DFT results

| compound | space group | case | functional | remark | result |
|---|---|---|---|---|---|
| NiCl2 on Al/Ni-terminated NiAl(110) with 5.3 preadsorbed C2H5 per nm² | - | 0.94 nm² surface supercell | rev-vdW-DF2 | this method missed its lab check on clean surfaces; the layer rearranges into a lower form than its reference | adsorption energy (negative values indicate binding) -2.78 eV; ΔΔE_ads vs. clean surface (positive = weaker binding) 0.32 eV |
| Al(C2H5)Cl2 adsorbed on Al-terminated D023-ZrAl3(110) | - | - | RPBE//rev-vdW-DF2 | the same calculation in rev-vdW-DF2 missed its lab check | adsorption energy (negative values indicate binding) -1.05 eV; formation energy w.r.t. Al(s) + CH4(g) + HCl(g) + H2(g) -1.54 eV |
| Ge(100)-(2×1) with 0.5 ML OH and 0.5 ML H (one of each on every dimer, OH all on one side of the row) | - | band of the N-C stretch of CH3 bonded to N (mixed with the C-C stretch of CH3 bonded to C; the lower in wavenumber of 2 such; one mode per cell) at the reacting site after the step O-H* + Hf(NEtMe)4 → O-Hf(NEtMe)3* + HNEtMe, 1.3 nm² supercell | r2SCAN+rVV10 | the product may have lower forms | ⟨d⟩ of the stretching bonds 1.453 Å; longitudinal interatomic force constant (Cartesian IFC) of the bond 19.2 eV/Å²; relative weight of the specified vibration in the band 43 % |
| hydroxylated wurtzite ZnO(0001), with 5.6 bridging OH per nm² | - | reaction OH* + MeOH → OMe* + H2O (surface group's replacement), 1.08 nm² cell | rev-vdW-DF2//r2SCAN+rVV10 | not checked against measurements; the polar slab has an unscreened field | adsorption energy prior to reaction, negative for binding -0.89 eV; best-site reaction energy including product desorption, from separated reactants to separated products (best of the sites found) -0.09 eV |
| cyclo[C(CH2CH3)(SiI3)CHCHCHCH]* → EtCp* + SiI3* on Co/Si-terminated CoSi2(110) | - | - | harmonic transition-state theory on RPBE//rev-vdW-DF2 | the reactant is unbound in this method, so this means little | base-10 logarithm of the forward reaction rate constant in s⁻¹ at 200 °C -2.2; base-10 logarithm of the forward reaction rate constant in s⁻¹ at 300 °C 0.2; base-10 logarithm of the forward reaction rate constant in s⁻¹ at 400 °C 1.9 |
| bare anatase TiO2(101) | - | ordered monolayer of the thiol C6HF5S (R-SH → RS* + H*, R = pentafluorophenyl, H* on a surface anion) | rev-vdW-DF2 | not checked against measurements; a small difference, which magnifies errors | differential reaction energy per molecule from 2.07 to 2.58 molecules/nm² (negative = favorable) -1.2 eV; differential reaction energy per molecule from 2.58 to 3.45 molecules/nm² (negative = favorable) -0.6 eV |
| Ir(CHD)* → Ir(cyclo-CH2CHCHCHCHCH)* + H* step on Ir(100) | - | chd: 1,3-cyclohexadiene | RPBE//rev-vdW-DF2 | this method puts whole depositions too far uphill | ΔE_rxn (species adsorbed separately) -0.26 eV |
| cubic InAs (indium(III) arsenide) | F-43m, #216 | fully relaxed (111)[1-10] shear deformation | r²SCAN | - | shear component of the Cauchy stress at an imposed shear strain of 1.4% 0.32 GPa; shear component of the Cauchy stress at an imposed shear strain of 3.5% 0.78 GPa; shear component of the Cauchy stress at an imposed shear strain of 7% 1.54 GPa; shear component of the Cauchy stress at an imposed shear strain of 10.5% 2.23 GPa; shear component of the Cauchy stress at an imposed shear strain of 14% 2.84 GPa; shear component of the Cauchy stress at an imposed shear strain of 17.5% 3.34 GPa |
| near-interfacial O_i defect in an a-HfO2/a-InGaZnO4 stack | - | 6.1 Å into the amorphous InGaZnO4 from interface 1, bonded to 1 In + 1 O + 1 Zn at charge 0, bonded to 3 Ga + 1 In at charge -2 | TASK | one site in one model; a metastable level in HSE06; the glass itself may hold the carrier; the same calculation in HSE06 missed its lab check | E(-1/-2) − EV, with EV of amorphous InGaZnO4 0.05 eV |
| amorphous multicomponent oxide with In, Ga and Zn cations in a mole ratio of 1:1:2 | - | Ga atom (bonded to 4 O; 3.38 Å from the defect) at an O vacancy holding one H (charge -1; as H on metal; the missing O was bonded to 2 Ga and 1 Zn; nearest metals Ga at 1.5 Å, Ga at 1.7 Å, Zn at 2.1 Å, Zn at 3.2 Å and Zn at 3.4 Å) | HSE06 on r2SCAN geometries | such values missed their lab check; a learned potential made the glass; metals trap two of the electrons, and in HSE06 such forms are almost never as stable as charge +1 | ⁷¹Ga NMR quadrupolar coupling parameter C_Q 7.5 MHz |
| amorphous In-Zn-O with In:Zn = 1:2 | - | O atom (neighbours Zn at 2.01 Å (which has 4 O), Zn at 2.03 Å (5 O), In at 2.05 Å (4 O), In at 2.25 Å (4 O); 2.44 Å from the defect) at an O vacancy (charge 0; the missing O was bonded to 4 In; nearest metals In at 1.7 Å, In at 1.8 Å, In at 2.5 Å, Zn at 2.9 Å and In at 2.9 Å), convolved with a 1 eV broadening function, energies calibrated on the observed peak of ZnO | r2SCAN with a full core hole | not checked against measurements; a learned potential made the glass; includes a lasting rearrangement of the glass | oxygen K-edge photoabsorption cross section at peak 1 of 4 0.72 Mb; O K-edge XAS intensity at the top of peak 2 of 4 (as a cross section) 0.78 Mb; O K-edge NEXAFS cross section at the 3rd of 4 maxima 0.78 Mb; O K-edge absorption cross section at the 4th of 4 peaks 0.55 Mb |
| amorphous multicomponent oxide with In, Ga and Zn cations in a mole ratio of 2:1:3 | - | O atom (neighbours Zn at 1.98 Å (which has 4 O), In at 2.08 Å (5 O), Zn at 2.28 Å (5 O), In at 2.30 Å (5 O); 2.66 Å from the defect) at interstitial H (charge -1; as H on metal; nearest metals Zn at 1.6 Å, In at 1.9 Å, In at 3.1 Å, In at 3.3 Å and Zn at 3.5 Å) | r2SCAN ΔSCF | not checked against measurements; a learned potential made the glass; usually not the lowest form at this charge; without the cell's charged background, about 0.2 eV higher per unit of positive charge | O 1s binding energy relative to the average for oxygen in the defect-free film -0.56 eV |